Computed values

When H interstitial in 3:1:2 (In:W:Zn) amorphous In-W-Zn oxide (sample #2, 155 atoms) is calculated with HSE06 + transition-state theory with r2SCAN prefactors (remark: a learned potential made the glass; the activation energy is too high, to judge by measurements on In-Ga-Zn oxides), the log10 D (cm²/s) at 100 °C, EF at the CBM, with trapping in charge state -1 is -21.5, the log10 D (cm²/s) at 200 °C, EF at the CBM, with trapping in charge state -1 is -17.1, the log10 D (cm²/s) at 300 °C, EF at the CBM, with trapping in charge state -1 is -14.1 and the log10 D (cm²/s) at 400 °C, EF at the CBM, with trapping in charge state -1 is -12.1. When a substitutional indium dopant paired with a substitutional sulfur dopant in Ge (most stable configuration of each charge state) is calculated with HSE06 hybrid DFT, the Fermi level above EV at which the stable charge state changes between +1 and 0, for a hydrostatic volume change of -1.5% is 0.518 eV, the Fermi level above EV at which the stable charge state changes between +1 and 0, for a hydrostatic volume change of +1.5% is 0.478 eV, the thermodynamic transition level +1/0 above the valence band edge for -2% biaxial strain on (001), in the most stable defect orientation is 0.394 eV, the thermodynamic transition level +1/0 above the valence band edge for +2% biaxial strain on (001), in the most stable defect orientation is 0.268 eV, the defect level E(+1/0) − Ev in the most stable orientation, uniaxially stressed along [110] to -1% strain is 0.419 eV and the defect level E(+1/0) − Ev in the most stable orientation, uniaxially stressed along [110] to +1% strain is 0.421 eV. We ran HSE06 ΔSCF on r2SCAN geometries on an In atom (with a share of the trapped electrons; neighbours O at 2.16, 2.22, 2.22 and 2.29 Å; nearest metal Zn at 3.01 Å; 1.89 Å from the defect) at an O vacancy (charge 0; the missing O was bonded to 3 In and 1 Zn; nearest metals In at 1.9 Å, Zn at 1.9 Å, In at 2.1 Å, In at 3.2 Å and Zn at 3.5 Å) in amorphous InGaZnO_x (In/Ga/Zn molar ratio 3/2/1) (remark: not checked against measurements; a learned potential made the glass; it may ionize in a larger cell) and found that its In 3d binding energy relative to the average for indium in the defect-free film is -0.66 eV. We ran RPBE//rev-vdW-DF2 on dissociation of adsorbed Rh(hfac)(CO)2 into adsorbed Rh(hfac)(CO) and adsorbed CO on Rh(111) carrying 10.2 preadsorbed Si atoms per nm² (1.57 nm² cell, hfac: hexafluoroacetylacetonate) (remark: the surface itself rearranges; the barrier may be too high, as the path starts above the reactants' lowest state) and found that its transition-state energy relative to the adsorbed reactant is 0.75 eV.